Computed values

With r²SCAN-D4//PBE0-D3(BJ), we obtain for the gas-phase reaction RhCp(CO)2 + H2 → RhH(CO)2 + CpH (remark: not checked against measurements; the saddle lies below the separated products; oxidative addition wasn't searched) a one-step activation enthalpy at 298 K relative to the separated reactants of 133.8 kJ/mol.

Calculations on CaSi in Cmcm (0.2 at.% excess Si) with RPBE + transition-state theory with r²SCAN vibrations (remark: the same calculation in r2SCAN missed its lab check on diffusion in compounds; a lower path may exist) yield a diffusion activation energy Q of Ca along [100] for net transport, not tracer diffusion, at 300 °C of 0.91 eV, a log10 D_Ca (cm²/s) at 100 °C, ∥ a, net transport, not tracer of -18.0, a log10 D_Ca (cm²/s) at 300 °C, ∥ a, net transport, not tracer of -13.7 and a log10 D_Ca (cm²/s) at 400 °C, ∥ a, net transport, not tracer of -12.5.

Calculations on interstitial P in zinc-blende InP in F-43m (charge 0, spin 1/2, about Cs symmetry, nucleus: In with 5 P at 2.53 to 2.93 Å, 2.93 Å from the atom with the most spin, mean of 2 alike) with PBEsol on HSE06 geometries (remark: the isotropic part lacks core polarization) yield a ¹¹⁵In isotropic hyperfine constant of 10.5 MHz and an anisotropic ¹¹⁵In hyperfine interaction constant b (A∥ = a + 2b) of -3.76 MHz.

With transition-state theory on r²SCAN+rVV10, we obtain for the reaction SnCl2(g) + H* → SnHCl2* (insertion in a surface bond) at a surface Si atom on Si(001)-2×1 with H termination (in-plane supercell area of 2.36 nm²) (remark: not checked against measurements) a decadic logarithm of the unimolecular rate constant (s⁻¹) for reaction of the adsorbed complex at 800 °C of 6.0 and a decadic logarithm of the unimolecular rate constant (s⁻¹) for reaction of the adsorbed complex at 1000 °C of 7.1.

With ωB97M-V//ωB97X-D3(BJ), we obtain for gaseous Bi(vinyl)⁻ (anion of: vinylbismuth) a spin degeneracy of the electronic ground state of 2.

With r²SCAN+rVV10, we obtain for free-standing TiO₂ in the rutile structure (P42/mnm, (100) slab, thickness = 6 cation layers) (-2% in-plane biaxial strain, unpassivated) (remark: not checked against measurements; the k-mesh can miss a band edge) an energy from the valence band maximum to the vacuum level (average of both surfaces) of 8.05 eV, an electron affinity χ (two-surface average) of 5.41 eV and a calculated electronic band gap (counting any surface states) of 2.65 eV.

Calculations on the gas-phase dissociation CrCl⁻ → Cr⁻ + Cl with ωB97M-V//ωB97X-D3(BJ) (remark: not checked against measurements; a ground state's spin is unsure) yield an energy change on dissociation at 0 K of 4.40 eV.

With HSE06-D3//r²SCAN+rVV10, we obtain for acetic acid adsorbed on α-quartz SiO2(0001) with 9.7 geminal silanols per nm² (coverage 0.70 per nm², intact) (remark: the same calculation in r2SCAN+rVV10 missed its lab check) an adsorption energy E_ads (negative = exothermic) of -0.70 eV.

Calculations on a free-standing 1.86 nm thick (111) film of Cu in Fm-3m (9 atomic layers, with 9 O atoms/nm² adsorbed in an ordered layer on the top face, 300 K, current along [10-1]) with PBEsol on rescaled r²SCAN geometries (remark: not checked against measurements; functionals differ widely on its moments) yield a conductance per unit width in the ballistic limit (Fermi energy shifted by -0.2 eV) of 19.2 G₀/nm, a conductance per unit width in the ballistic limit (Fermi energy shifted by -0.1 eV) of 20.3 G₀/nm, a conductance per unit width in the ballistic limit (Fermi energy shifted by +0.1 eV) of 19.8 G₀/nm and a conductance per unit width in the ballistic limit (Fermi energy shifted by +0.2 eV) of 19.6 G₀/nm.

Calculations on conversion of the ring species cyclo[CCHCH(O)CHCH]* to cyclo[CCCH(O)CHCH]* with release of H* onto Mo(321) with RPBE//rev-vdW-DF2 (remark: not checked against measurements) yield an energy change of the surface reaction, each species adsorbed on its own of -0.97 eV.

Calculations on Co(acac)3 on α-Al₂O₃(0001) bearing 15.3 nm⁻² bridging OH (molecularly adsorbed at 0.73 per nm²) with r²SCAN+rVV10 yield a d_min(H_ads···O_surf), nonbonded of 2.11 Å.

With DFT (r2SCAN), we obtain for C on Si's site next to P on Si's site in β-Si3N4 in P63/m (charge -3, C1 symmetry, local vibrational mode: the 3rd highest of 5 found about its light atoms, in a phonon gap) (remark: the defect has a further local mode, which wasn't calculated; further local modes may be missing) a kinetic energy distribution (KED) fraction for the P atom in the defect of 0.02.

Calculations on ScOsGe in P-62m (r2SCAN structure) with PBEsol + Boltzmann transport with a constant mean free path (remark: not checked against measurements) yield a transverse orbital magnetoresistance Δρ/ρ at Bλ = 100 T nm (averaged over three axes) of 0.96 %, a transverse orbital magnetoresistance Δρ/ρ at Bλ = 1000 T nm (averaged over three axes) of 48 %, a relative resistivity change from orbital motion in a longitudinal magnetic field, averaged over three axes at Bℓ = 100 T nm of 0.61 % and a relative resistivity change from orbital motion in a longitudinal magnetic field, averaged over three axes at Bℓ = 1000 T nm of 26 %.

With rev-vdW-DF2, we obtain for Al(CH₃)₂* dissociation into Al(CH₃)* and CH₃* on the Al/Sc-terminated Al₃Sc(111) surface an Al-C separation at the saddle point for the dissociating bond of 2.23 Å, a modulus of the imaginary harmonic frequency of the transition structure on a rigid slab of 16 cm^-1 and a zero-point energy contribution to the forward activation barrier of -0.03 eV.

With DFT (r2SCAN), we obtain for an O atom (bonded to 2 In and 2 Zn; 3.19 Å from the defect) at an O vacancy holding one H (charge -1; as H on metal; the missing O was bonded to 1 In and 3 Zn; nearest metals Zn at 1.5 Å, Zn at 2.0 Å, Zn at 2.1 Å, In at 2.1 Å and In at 3.5 Å) in amorphous indium-zinc oxide (1:3 In:Zn) (remark: not checked against measurements; a learned potential made the glass; it may ionize in a larger cell; metals trap two of the electrons, and in HSE06 such forms are almost never as stable as charge +1; without the cell's charged background, about 0.2 eV higher per unit of positive charge; with the core hole its sign may differ) an initial-state ΔBE(O 1s) vs. the O mean in the defect-free film of -0.28 eV and an O 1s binding energy shift without final-state effects, relative to the same atom in the absence of the defect of 0.01 eV.

Calculations on single Al atom on free-standing pristine h-BN monolayer (at the first-order saddle point of the penetration path) with r²SCAN+rVV10 yield a sheet distortion energy (E_dist) of 10.84 eV.

With RPBE//r²SCAN+rVV10, we obtain for amorphous HfO₂ with a starting OH coverage of 6.7 nm⁻² and an adsorbed HCl loading of 1.7 nm⁻² (surface area of 1.20 nm² per cell) (remark: one patch of a glass that a learned potential made) a modification-induced vacuum level shift, measured against the potential deep inside the slab of 0.51 eV.

With hybrid DFT (HSE06), we obtain for C40 tantalum disilicide (remark: not checked against measurements) a ρλ along the a axis at constant λ of 19.2 ×10⁻¹⁶ Ω m², a ρλ along the c axis at constant λ of 20.7 ×10⁻¹⁶ Ω m² and a direction-averaged ρ₀λ product (constant mean free path approximation) of 19.7 ×10⁻¹⁶ Ω m².

Calculations on Pca2₁ Hf₀.₅Zr₀.₅O₂ with 12.5% Ce on the cation sites ((111)-oriented film, ε = -2% (biaxial), one Hf₁₄Zr₁₄Ce₄O₆₄ special quasirandom structure, monodomain, x1 along the long cell axis, x3 along P referenced to fluorite) with r²SCAN+rVV10 yield a clamped-ion piezoelectric coefficient e33 of 0.65 C/m², an ion-relaxation contribution to e33 of -2.68 C/m² and an unrelaxed-ion elastic constant C33 of 448 GPa.

With BEEF-vdW on rescaled rev-vdW-DF2 geometries, we obtain for B_Rh in RhSi(011) (structure type MnP, Si termination, depth 0.5 Å) (indexed with b < a < c, B off-site after relaxation) (remark: the same calculation in rev-vdW-DF2 missed its lab check on pure metals) a substitution energy of B for Rh (B referenced to gas-phase BH₃ minus 3/2 H₂, Rh to solid Rh) of 2.02 eV and a segregation energy E_seg with respect to the same type of site at a depth of 3.3 Å (negative if this site is favoured) of -0.64 eV.

With r²SCAN+rVV10, we obtain for In-doped rocksalt Al₀.₈₃Sc₀.₁₇N with 2.08% of the cation sites substituted (zero stress, one Al₃₉Sc₈InN₄₈ special quasirandom structure (SQS)) an Al effective coordination number of 5.9, a mean bond distance of Al to its bonded neighbours of 2.048 Å, a Sc effective coordination number of 5.9, a mean bond distance of Sc to its bonded neighbours of 2.142 Å, an In effective coordination number of 5.9 and a mean bond distance of In to its bonded neighbours of 2.159 Å.

With DFT (r2SCAN), we obtain for a freestanding (100) thin film (t = 1.16 nm) of iridium in #225 (6 ML, T = 300 K, I ∥ [001]) (remark: not checked against measurements) a ballistic conductance per unit width G/W of 25.8 G₀/nm, a G_ballistic/A of 1.73 ×10¹⁵ S/m², a ballistic conductance per unit area relative to bulk of 0.857 and a bulk-normalized conductivity (CRTA, same τ as bulk) of 0.688.

With scalar-relativistic r²SCAN, we obtain for the lithium–silver neutral-atom pair in isolation (unrestricted formalism, lowest electronic state obtained) a N↑ − N↓ at 0.8 Å separation of 0.00, a N↑ − N↓ at 0.9 Å separation of 0.00, a N↑ − N↓ at 1 Å separation of 0.00, a N↑ − N↓ at 1.1 Å separation of 0.00, a N↑ − N↓ at 1.2 Å separation of 0.00 and a N↑ − N↓ at 1.3 Å separation of 0.00.

With LAK on r²SCAN geometries, we obtain for an O atom (bonded to 3 In and 1 Ga; to 2 In and 2 Ga without the defect; 3.56 Å from the defect) at interstitial H (charge -1; as H on metal; nearest metals Zn at 1.7 Å, Zn at 1.7 Å, In at 3.0 Å, In at 3.2 Å and Ga at 3.3 Å) in a-InGaZnO (In:Ga:Zn = 3:1:2) (remark: such values missed their lab check; a learned potential made the glass; the structure isn't a minimum in HSE06; usually not the lowest form at this charge; includes a lasting rearrangement of the glass) a C_Q (e²qQ/h) of ¹⁷O of 2.88 MHz.